Simulation summary

Crystal; Theory; Binding energy per molecule [kJ/mol]; Relative non-additivity ΔE_nonadd/ΔE_int [%]; Lowest monomer removal energy [kJ/mol]
(HF)2(HCl)3 system under study; PySCF (PBE-D3); 24.2; 44.1; 58.5